Calculated properties

Hf atom inserted into amorphous Ta4N, relaxed from the largest voids, mean over sites by PBEsol on r2SCAN geometries (remark: the same calculation in r2SCAN missed its lab check; a learned potential made the glass; single hops understate the barrier to diffusion) → migration barrier of the lowest-energy single hop, relative to its starting site 2.56 eV, saddle-point energy of the lowest-barrier hop relative to bulk Hf 2.54 eV
Nb atom inserted into amorphous W36Si14N50, relaxed from the largest voids, mean over sites by RPBE on r2SCAN geometries (remark: the same calculation in r2SCAN missed its lab check; a learned potential made the glass; the electronic state varies in some hops; other atoms move most in some hops; single hops understate the barrier to diffusion) → migration barrier of the lowest-energy single hop, relative to its starting site 1.45 eV, saddle-point energy of the lowest-barrier hop relative to bulk Nb 0.82 eV
In atom inserted into amorphous W2C, relaxed from the largest voids, mean over sites by PBEsol on r2SCAN geometries (remark: the same calculation in r2SCAN missed its lab check; a learned potential made the glass; single hops understate the barrier to diffusion) → migration barrier of the lowest-energy single hop, relative to its starting site 2.71 eV
B atom inserted into amorphous TaB2, relaxed from the largest voids, mean over sites by PBEsol on r2SCAN geometries (remark: the same calculation in r2SCAN missed its lab check; a learned potential made the glass; single hops understate the barrier to diffusion) → migration barrier of the lowest-energy single hop, relative to its starting site 0.96 eV, saddle-point energy of the lowest-barrier hop relative to bulk B 1.16 eV
Y atom inserted into amorphous Pd80Si20, relaxed from the largest voids, mean over sites by RPBE on r2SCAN geometries (remark: the same calculation in r2SCAN missed its lab check; a learned potential made the glass; single hops understate the barrier to diffusion) → migration barrier of the lowest-energy single hop, relative to its starting site 0.82 eV
B atom inserted into amorphous W64B20N16, relaxed from the largest voids, mean over sites by r²SCAN (remark: this method missed its lab check; a learned potential made the glass; the glass settled further at some sites; single hops understate the barrier to diffusion) → migration barrier of the lowest-energy single hop, relative to its starting site 1.31 eV, saddle-point energy of the lowest-barrier hop relative to bulk B 1.07 eV
an extra Bi atom in amorphous W50Si20N30, relaxed from the largest voids, mean over sites by RPBE on r2SCAN geometries (remark: the same calculation in r2SCAN missed its lab check; a learned potential made the glass; other atoms move most in some hops; some hops don't start from their lowest state; some hops end in hardly any well; single hops understate the barrier to diffusion) → migration barrier of the lowest-energy single hop, relative to its starting site 2.33 eV, saddle-point energy of the lowest-barrier hop relative to bulk Bi 4.72 eV
an extra Ge atom in amorphous Ti47N33O20, relaxed from the largest voids, mean over sites by RPBE on r2SCAN geometries (remark: the same calculation in r2SCAN missed its lab check; a learned potential made the glass; other atoms move most in some hops; single hops understate the barrier to diffusion) → migration barrier of the lowest-energy single hop, relative to its starting site 1.16 eV, saddle-point energy of the lowest-barrier hop relative to bulk Ge 2.96 eV
an extra Zr atom in amorphous Ti47N33O20, relaxed from the largest voids, mean over sites by RPBE on r2SCAN geometries (remark: the same calculation in r2SCAN missed its lab check; a learned potential made the glass; single hops understate the barrier to diffusion) → migration barrier of the lowest-energy single hop, relative to its starting site 1.56 eV, saddle-point energy of the lowest-barrier hop relative to bulk Zr 1.05 eV